Formula & System & Theory & Remark & Bader effective charge of chlorine in the ground state [e] & Atoms-in-molecules (AIM) charge on Cl with the core vacancy present and its charge counted [e] & Bader electron gain ΔN of the adsorbate in response to core ionization (overestimates the transferred charge) \\
\hline
dehydrated a-SiO$_2$ (strained, exposed Si sites, 1.4 free OH nm⁻²) & Cl atom (bonded to Si of the surface) of reacted AlCl3 (split into AlCl2 (on O) and Cl (on Si)), adsorbate coverage of 0.69 per nm² & r2SCAN on r2SCAN+rVV10 geometries & one small patch, and a learned potential made the glass; the surface is metastable, as it has a lower form; other products may be lower & -0.75 & 0.03 & 0.20 \\
Si(100)-(2×1) with every dimer capped by one NH$_2$ and one H, the NH$_2$ groups aligned on one side of the row & Cl atom (bonded to Si of the surface) of reacted Cl2 (split into Cl (on Si) and Cl (with no bond to the surface)), adsorbate coverage of 0.85 per nm² & r2SCAN on r2SCAN+rVV10 geometries & other products may be lower & -0.78 & -0.04 & 0.23 \\
(2×2) phase of fcc-site O on Ir(111) at 1/4 ML coverage & Cl atom (bonded to Mo, and to Ir of the surface; one of 2 alike) of intact adsorbed MoO2Cl2, adsorbate coverage of 0.98 per nm² & r2SCAN on r2SCAN+rVV10 geometries & a bond of the surface opens & -0.43 & 0.04 & 0.61 \\
bare Mo(110) slab & Cl atom (bonded to 3 Mo of the surface) of reacted SiMe3Cl (split into C3H9Si (on Mo) and Cl (on Mo)), adsorbate coverage of 0.89 per nm² & r2SCAN on r2SCAN+rVV10 geometries & other products may be lower & -0.67 & -0.13 & 0.51 \\
F-terminated amorphous Al$_2$O$_3$ (7.2 F nm⁻²) & Cl atom (bonded to Al, and to Al of the surface) of intact adsorbed AlMe2Cl, adsorbate coverage of 0.90 per nm² & r2SCAN on r2SCAN+rVV10 geometries & one small patch, and a learned potential made the glass; the surface is metastable, as it has a lower form; a bond of the surface opens & -0.83 & -0.03 & 0.11 \\
pristine surface of amorphous InGaZnO$_4$ & Cl atom (bonded to Ti, and to In of the surface) of intact adsorbed TiCl4, adsorbate coverage of 0.86 per nm² & r2SCAN on r2SCAN+rVV10 geometries & one small patch, and a learned potential made the glass & -0.62 & 0.03 & 0.23 \\
bare Ru(0001) & Cl atom (bonded to 3 Ru of the surface) of the adsorbed product of the step MoOCl4 → MoOCl3* + Cl*, coverage 0.99 per nm² & r2SCAN on r2SCAN+rVV10 geometries & the product may have lower forms & -0.45 & -0.01 & 0.65 \\
hydroxylated monoclinic HfO2(-111), with 2.3 terminal OH and 2.3 bridging OH per nm² & Cl atom (bonded to Ta, and to Hf of the surface; Cl-Ta 2.48 Å, Cl-surface Hf 2.62 Å) of intact adsorbed TaCl5, coverage 0.76 per nm² & r2SCAN on r2SCAN+rVV10 geometries & a bond of the surface opens & -0.61 & 0.04 & 0.18 \\
clean β-Si$_3$N$_4$(0001) surface & Cl atom (bonded to Zr) of intact adsorbed ZrCl4, adsorbate coverage of 0.67 per nm² & r2SCAN on r2SCAN+rVV10 geometries & the surface is metastable, as it has a lower form & -0.60 & 0.07 & 0.35 \\